{"compound": "Be₂KF₅", "space_group": "P321, No. 150", "method": "DFT-HSE06", "theoretical E_gap [eV]": 9.6}
{"compound": "NaPS₂", "space_group": "Cc, No. 9", "method": "DFT-HSE06", "theoretical E_gap [eV]": 2.6}
{"compound": "BaMoO₄ (barium molybdate(VI))", "space_group": "Pnma, No. 62", "system": "spin-restricted", "method": "DFT-HSE06", "theoretical E_gap [eV]": 6.1, "observed": "BaMoO4 (scheelite, I41/a): optical gap = 4.5 eV (powder, ball-milled 5 h at 500 rpm, crystallite size 24 nm, UV-Vis absorption)"}
{"compound": "SnRh₃", "space_group": "Pm-3m, No. 221", "method": "DFT-PBE", "theoretical E_gap [eV]": 0.0}
{"compound": "MoHg₂Se₂", "space_group": "P3m1, No. 156", "method": "HSEsol", "theoretical E_gap [eV]": 0.4}
{"compound": "PdCs₂I₄", "space_group": "P4/mmm, No. 123", "method": "DD-r2SCANH with spin-orbit coupling", "theoretical E_gap [eV]": 2.9}
{"compound": "Ra3AsAtI2", "space_group": "Pmmm", "method": "DFT-r2SCAN", "theoretical E_gap [eV]": 1.5}
{"compound": "AlTlI₄", "space_group": "I-4, No. 82", "method": "DFT-HSE06", "theoretical E_gap [eV]": 4.0}
{"compound": "TiAgO₂F", "space_group": "Pnma, No. 62", "method": "DFT-HSE06", "theoretical E_gap [eV]": 2.6}
{"compound": "Li2TiN2", "space_group": "C2/c", "method": "DFT-HSE06", "theoretical E_gap [eV]": 2.1}
{"compound": "BiLi₃F₆", "space_group": "P6₃/m, No. 176", "method": "HSEsol", "theoretical E_gap [eV]": 6.0}
{"compound": "Tl2MgSnSe4", "space_group": "I-42m", "method": "DFT-HSE06", "theoretical E_gap [eV]": 1.1}
{"compound": "KCsSe", "space_group": "P-62m, No. 189", "method": "DFT-HSE06", "theoretical E_gap [eV]": 2.7}
{"compound": "ULuF₈", "space_group": "P-42m, No. 111", "method": "r2SCAN+U", "theoretical E_gap [eV]": 1.6}
{"compound": "Mn₄LuSi₂", "space_group": "P4₂/mnm, No. 136", "method": "DFT-r2SCAN", "theoretical E_gap [eV]": 0.0}
{"compound": "ordered Mg₀.₄Cd₀.₆S", "space_group": "R3m, No. 160", "method": "DFT-HSE06", "theoretical E_gap [eV]": 2.7}